Simulation summary

crystal, symmetry, case, method, remark, electron affinity [eV]
HKSe3, #2, "(100) slab, film thickness 6.3 Å", PBEsol+D3(BJ), -, 3.52
InAlN2 (indium aluminum nitride), #33, "(010) slab, film thickness 10.0 Å", GGA-PBEsol, -, 4.33
Mg2Ta2O7, P-1, "(010) surface, 5.1 Å film", TASK, -, 1.71
HfSnO4 (hafnium tin oxide), #13, "(010) slab, film thickness 11.5 Å", r2SCAN meta-GGA, -, 3.97
InAlSe2 (indium aluminum selenide), #2, "(100) slab, film thickness 14.8 Å", HSE06 hybrid DFT, -, 3.69
Br2Cl4PtTl2, #139, "(101) slab, film thickness 17.1 Å", HISS, -, 4.71
Zn2ZrF8, C2/m, "(001) surface, 8.5 Å film", vdW-DF3-opt2, -, 3.76
Mg5STe4, #119, "(100) slab, film thickness 6.7 Å", HSE06 hybrid DFT, "doubtful: the cells may differ in a second way, such as a distortion that only some of them made, so their differences needn't come from the stated change", 3.07
CdHg4S2Se3, Imm2, "(100) surface, 4.3 Å film", BEEF-vdW, -, 4.56
La2Se3, R-3c, "(0001) surface, 9.8 Å film", MS0, -, 4.23
Ca2FN, #227, "(001) slab, film thickness 9.9 Å", r2SCAN meta-GGA, -, 1.35
Cs2RbMnO4 (cesium rubidium manganese oxide), #44, "(100) slab, film thickness 15.7 Å", r²SCAN+rVV10, -, 1.56
Pb3SnS4 (lead tin sulfide), #166, "(10-10) slab, film thickness 3.6 Å", GGA-PBEsol, -, 3.85
HfPtSe3Te, #8, "free-standing 2D crystal, 1L", r²SCAN+D3(BJ), doubtful, 4.67
Cs5CuSb2, R-3m, "(11-20) surface, 9.5 Å film", r2SCAN meta-GGA, -, 1.72
CoSb2O3Br2, -, sheet, rev-vdW-DF2, not the ground state, 4.81